Simulation summary

- isolated slab with 6 metal-atom layers built from bulk P21/c ZrO2 in the (001) orientation, 2×1 cell, bare, doped with 1 Hf for Zr per 54 Å² cell, dopants in the second cation layer: r2SCAN+rVV10 (remark: not checked against measurements) solution energy (taking up monoclinic HfO2 and giving off monoclinic ZrO2) -0.001 eV per Hf, change in the vacuum level difference across the slab relative to the undoped slab (surface closer to the dopants minus surface farther away) 0.02 eV